Computed values

Task: estimate the r2SCAN result for the (33-65) twin boundary in WC-type TaN (remark: not checked against measurements; a lower structure may exist).
Answer: grain boundary energy 3.364 J/m² and excess volume per area 0.81 Å